Q: What does HSE06 on r2SCAN geometries give for a Ga atom (bonded to 4 O; 3.51 Å from the defect) at an O vacancy with one H 3.4 Å away (charge +1; as H on metal; the missing O was bonded to 1 In and 3 Ga; the metals nearest to the vacant site are Ga at 1.8 Å, Ga at 2.0 Å, Ga at 2.2 Å, In at 2.7 Å and Ga at 3.3 Å) in amorphous In-Ga oxide (In:Ga = 1:2) (remark: such values missed their lab check; a learned potential made the glass; the sign means little, as η is near 1)?
A: The quadrupole coupling C_Q of ⁷¹Ga is -10.4 MHz.

Task: estimate the DD-PBE0 on HSE06 geometries result for an Y–Y defect pair (Y_Zr–Y_Zr) in ordered Hf0.5Zr0.5O2 [No. 7] (polar orthorhombic phase, Hf and Zr in alternate (001) planes, charge -1, spin 1/2, about C1 symmetry, nucleus: Zr with 7 O at 1.98 to 2.27 Å, 3.09 Å from the atom with the most spin) (remark: this charge is never the stable one).
Answer: quadrupole coupling eQVzz/h of ⁹¹Zr 26.8 MHz and net spin on the atom (in its Voronoi cell) -0.006 electrons

Task: estimate the DFT-HSE06 result for C on Al's site next to a vacancy of Al in alpha-Al2O3 [R-3c] (charge 0, spin 1, about C1 symmetry, nucleus: O with 3 Al at 1.87 to 1.94 Å, 9.36 Å from the atom with the most spin) (remark: the ground state is unsure).
Answer: principal ¹⁷O hyperfine value (smallest in size) 35.1 MHz, principal ¹⁷O hyperfine value (middle in size) 35.5 MHz, principal ¹⁷O hyperfine value (largest in size) -148 MHz and core-polarization part of the isotropic ¹⁷O hyperfine coupling 51.1 MHz

Q: What does DFT-HSE06 give for Mg on Ga's site near the interface of amorphous Al2O3 on amorphous InGa3Zn2O8 (0.3 Å into the amorphous InGa3Zn2O8 from interface 1, at a site bonded to 4 O, Fermi level at the VBM of amorphous InGa3Zn2O8, against hcp Mg and α-Ga) (remark: one site in one model; a hybrid's energy for a metal is a doubtful reference; not checked against measurements)?
A: The formation energy (charge 0) is 0.56 eV and the formation energy (charge -1) is 1.70 eV.

Task: estimate the RPBE on r2SCAN geometries result for an extra K atom in amorphous TaB2 (relaxed from the largest voids, mean over sites) (remark: not checked against measurements; a learned potential made the glass).
Answer: solution energy (against bulk K) 5.44 eV

Task: estimate the HSE06 ΔSCF on r2SCAN+rVV10 geometries result for a surface In atom (bonded to 5 O; 1.5 Å below the adsorbate-free surface's top heavy atom) beside the adsorbed product of the step O-H* + Si2Cl6 → O-Si(SiCl3)Cl2* + HCl (SiCl3 = trichlorosilyl) on (111) facet of In2O3 in the bixbyite structure, hydroxylated to 3.4 bridging OH per nm² (coverage 0.56 per nm²) (remark: its lab check passed, but had no case like this; the product may have lower forms).
Answer: core-level In 3d5/2 binding-energy shift (relative to the substrate's own line) 0.53 eV

Q: What does DD-r2SCAN give for an Al–Li defect pair (Al_Ga–Li_Zn) in IGZO (InGaZnO4) [No. 10] (with its cations ordered, net spin 1 μB at charge 0 and 0 μB at charge -1) (remark: the pair isn't bound at some charges; such barriers missed their lab check, and real ones can be far lower)?
A: The classical capture barrier from the configuration-coordinate curves (electron capture at charge 0) is 0.42 eV.

Q: What does r2SCAN ΔSCF give for an In atom (with a share of the trapped electrons; neighbours O at 2.15, 2.17, 2.19 and 2.33 Å; nearest metal In at 2.78 Å; 1.99 Å from the defect) at an O vacancy holding one H (charge -1; as H on metal; the missing O was bonded to 2 In and 1 Zn; nearest metals In at 1.4 Å, In at 2.0 Å, Zn at 3.1 Å, Zn at 3.2 Å and In at 3.7 Å) in amorphous oxide of In and Zn in the atomic ratio 2:1 (remark: not checked against measurements; a learned potential made the glass; metals trap two of the electrons, and in HSE06 such forms are almost never as stable as charge +1; includes a lasting rearrangement of the glass; without the cell's charged background, about 0.2 eV higher per unit of positive charge)?
A: The core-level In 3d binding-energy shift (relative to its element's mean in the defect-free film) is -0.11 eV.